Calculated properties

1. YGaN₂ (P3m1): PET-OMat-S (machine-learned potential) lowest optical phonon at the zone centre (negative if imaginary) 116.0 cm⁻¹
2. Sc₂GaAlN₄ (P2/m): PET-OMat-S (machine-learned potential) lowest optical phonon at the zone centre (negative if imaginary) 133.6 cm⁻¹
3. Lu₂IrNi₃ (R3̄m), on the lattice of Sc2IrNi3: GGA-PBEsol lowest optical phonon at the zone centre (negative if imaginary) 99.51 cm⁻¹
4. CaCu₄In (F4̄3m): MACE-MPA-0 (machine-learned potential) lowest optical phonon at the zone centre (negative if imaginary) 92.50 cm⁻¹
5. HfAl₂Mn₃ (P4/mmm), +3.6% shear strain between [100] and [001]: GGA-PBEsol lowest optical phonon at the zone centre (negative if imaginary) 119.4 cm⁻¹
6. HfZrCoNi (Amm2), -1% biaxial strain in the (001) plane: r²SCAN lowest optical phonon at the zone centre (negative if imaginary) 104.9 cm⁻¹
7. vacancy-ordered double perovskite cesium zirconium iodide: GGA-PBEsol lowest optical phonon at the zone centre (negative if imaginary) 13.60 cm⁻¹
8. delafossite ScCuO₂ (R3̄m), +1.5% biaxial strain in the (11-20) plane, other dimensions held: optB88-vdW lowest optical phonon at the zone centre (negative if imaginary) 129.8 cm⁻¹